Calculated properties

Calculations on the reaction MoF6(g) + B2H6(g) → Mo(s) + 2 BF3(g) + 3 H2(g) with ωB97M(2) with measured sublimation enthalpies (remark: the same calculation in ωB97M-V missed its lab check) yield a ΔH_r at 298 K of -6.88 eV.
Calculations on the reaction Ir(acac)(CO)2(g) → Ir(s) + 3/2 C2H4(g) + 4 CO(g) + 1/2 H2(g) (acac: acetylacetonate) with ωB97M(2) with measured sublimation enthalpies (remark: the same calculation in ωB97M-V missed its lab check) yield a ΔH_r at 298 K of 3.81 eV.
Calculations on RuCl₄(g) + 2 CH₃OH(g) → Ru(s) + 2 HCHO(g) + 4 HCl(g) with CCSD(T) with measured sublimation enthalpies yield a ΔH_r at 298 K of -1.02 eV.
With CCSD(T) with measured sublimation enthalpies and rev-vdW-DF2's formation energy of the solid, we obtain for the reaction 3 Mo(C6H6)2(g) + 6 SiH2I2(g) → Mo3Si(s) + 6 C6H6(g) + SiI4(g) + 4 SiI2(g) + 6 H2(g) a ΔH_r at 298 K of -0.64 eV.
Calculations on the reaction 2 NiCp2(g) + 3 SiH2Cl2(g) → Ni2Si(s) + 4 CpH(g) + 2 SiCl2(g) + 2 HCl(g) with ωB97M(2) with measured sublimation enthalpies and rev-vdW-DF2's formation energy of the solid (remark: the same calculation in ωB97M-V missed its lab check) yield a ΔH_r at 298 K of 3.17 eV.
Calculations on the reaction Ru(acac)2(CO)2(g) + SiCl4(g) + 9 H2(g) → RuSi(s) + 5 C2H4(g) + 2 CO(g) + 4 HCl(g) + 4 H2O(g) (acac: acetylacetonate) with ωB97M-V with measured sublimation enthalpies and rev-vdW-DF2's formation energy of the solid (remark: this method missed its lab check) yield a ΔH_r at 298 K of 3.30 eV.
Calculations on the reaction Rh(cod)Cp(g) + 1/4 CH3CH2OH(g) → Rh(s) + cod(g) + CpH(g) + 1/4 CH2CO(g) (cod: 1,5-cyclooctadiene) with CCSD(T) with measured sublimation enthalpies yield a ΔH_r at 298 K of 0.84 eV.
Calculations on the reaction 2 Ru(chd)(CO)3(g) + 3/2 Si2H6(g) → Ru2Si3(s) + 2 C6H6(g) + 6 CO(g) + 13/2 H2(g) (chd: 1,3-cyclohexadiene) with CCSD(T) with measured sublimation enthalpies and rev-vdW-DF2's formation energy of the solid yield a ΔH_r at 298 K of -0.95 eV.
Calculations on the reaction TiI₄(g) + 4 SiH₂I₂(g) → TiSi₂(s) + 2 SiI₂(g) + 8 HI(g) with CCSD(T) with measured sublimation enthalpies and rev-vdW-DF2's formation energy of the solid yield a ΔH_r at 298 K of 7.21 eV.
With CCSD(T) with measured sublimation enthalpies and rev-vdW-DF2's formation energy of the solid, we obtain for the reaction 3 Rh(C2H4)2Cp(g) + 4/3 Si3H8(g) → Rh3Si4(s) + 3 CpH(g) + 6 C2H4(g) + 23/6 H2(g) a ΔH_r at 298 K of -5.76 eV.
With CCSD(T) with measured sublimation enthalpies, we obtain for the reaction TaF5(g) + 5 [Al(CH3)2Cl]2(g) → Ta(s) + 5 Al(CH3)2F(g) + 5 Al(CH3)Cl2(g) + 5 CH3(g) a ΔH_r at 298 K of 13.70 eV.
With ωB97M(2) with measured sublimation enthalpies and rev-vdW-DF2's formation energy of the solid, we obtain for the reaction 2 Ni(CH2CHCH2)2(g) + 3 Al(CH3)3(g) → Ni2Al3(s) + 21/2 C2H2(g) + 13 H2(g) (remark: the same calculation in ωB97M-V missed its lab check) a ΔH_r at 298 K of 22.92 eV.
With CCSD(T) with measured sublimation enthalpies and rev-vdW-DF2's formation energy of the solid, we obtain for the reaction 2 MoOCl4(g) + 7/4 Si2H6(g) → MoSi2(s) + MoO2Cl2(g) + 3/2 SiCl4(g) + 21/4 H2(g) a ΔH_r at 298 K of -8.08 eV.
Calculations on the reaction RhCp(CO)2(g) + 2 Al(CH3)2Cl(g) → RhAl(s) + Al(CH3)Cl2(g) + CpH(g) + 3/2 C2H2(g) + 2 CO(g) + 5/2 H2(g) with ωB97M-V with measured sublimation enthalpies and rev-vdW-DF2's formation energy of the solid (remark: this method missed its lab check) yield a ΔH_r at 298 K of 2.81 eV.
With ωB97M(2) with measured sublimation enthalpies and rev-vdW-DF2's formation energy of the solid, we obtain for the reaction Ni(EtCp)2(g) + 3 AlH3(N(CH3)3)(g) → NiAl3(s) + 2 cyclo[C(CHCH3)CHCHCHCH](g) + 3 N(CH3)3(g) + 11/2 H2(g) (remark: the same calculation in ωB97M-V missed its lab check) a ΔH_r at 298 K of 1.34 eV.
Calculations on the reaction TaCp(CO)4(g) + 3 AlH3(N(CH3)3)(g) → Al3Ta(s) + CpH(g) + 3 N(CH3)3(g) + 4 CO(g) + 4 H2(g) with CCSD(T) with measured sublimation enthalpies and rev-vdW-DF2's formation energy of the solid yield a ΔH_r at 298 K of 1.49 eV.
Calculations on the reaction 3 Al(CH3)3(g) + 1/2 [ScBr3]2(g) → Al3Sc(s) + 3 C2H6(g) + 3 CH3Br(g) with ωB97M-V with measured sublimation enthalpies and rev-vdW-DF2's formation energy of the solid (remark: this method missed its lab check) yield a ΔH_r at 298 K of 2.67 eV.
With CCSD(T) with measured sublimation enthalpies and rev-vdW-DF2's formation energy of the solid, we obtain for the reaction TaI5(g) + 2 SiHCl3(g) + 9/2 H2(g) → TaSi2(s) + 6 HCl(g) + 5 HI(g) a ΔH_r at 298 K of 5.83 eV.
With CCSD(T) with measured sublimation enthalpies and rev-vdW-DF2's formation energy of the solid, we obtain for the reaction Ir(C2H4)2Cp(g) + 2 Al(CH3)3(g) → IrAl(s) + AlCp(g) + 7/2 C2H4(g) + 3 CH4(g) a ΔH_r at 298 K of -1.20 eV.
With ωB97M(2) with measured sublimation enthalpies and rev-vdW-DF2's formation energy of the solid, we obtain for the reaction TiCl4(g) + SiCl4(g) + 4 H2(g) → TiSi(s) + 8 HCl(g) (remark: the same calculation in ωB97M-V missed its lab check) a ΔH_r at 298 K of 5.49 eV.
With ωB97M-V with measured sublimation enthalpies and rev-vdW-DF2's formation energy of the solid, we obtain for the reaction Ni(PF3)4(g) + 1/2 [AlI3]2(g) + 3/2 H2(g) → NiAl(s) + 4 PF3(g) + 3 HI(g) (remark: this method missed its lab check) a ΔH_r at 298 K of 3.04 eV.
Calculations on the reaction 2/3 AlH3(N(CH3)3)(g) + 1/2 [CoCl2]2(g) → Co(s) + 2/3 AlCl3(g) + 2/3 N(CH3)3(g) + H2(g) with ωB97M(2) with measured sublimation enthalpies (remark: the same calculation in ωB97M-V missed its lab check) yield a ΔH_r at 298 K of -2.12 eV.
Calculations on the reaction Co(tmeda)Cl2(g) + 2 SiH3CH3(g) → CoSi2(s) + tmeda(g) + C2H4(g) + 3 H2(g) + 2 HCl(g) (tmeda: tetramethylethylenediamine) with ωB97M-V with measured sublimation enthalpies and rev-vdW-DF2's formation energy of the solid (remark: this method missed its lab check) yield a ΔH_r at 298 K of 1.43 eV.
Calculations on the reaction Ni(CH2CHCH2)2(g) + 6 SiH2I2(g) → NiSi2(s) + 4 SiHI3(g) + 2 CH3CHCH2(g) + 3 H2(g) with ωB97M-V with measured sublimation enthalpies and rev-vdW-DF2's formation energy of the solid (remark: this method missed its lab check) yield a ΔH_r at 298 K of -3.59 eV.
With ωB97M-V with measured sublimation enthalpies, we obtain for the reaction 1/2 [NiCl2]2(g) + 1/3 SiH3CH3(g) → Ni(s) + 1/3 SiCl3CH3(g) + HCl(g) (remark: this method missed its lab check) a ΔH_r at 298 K of -1.47 eV.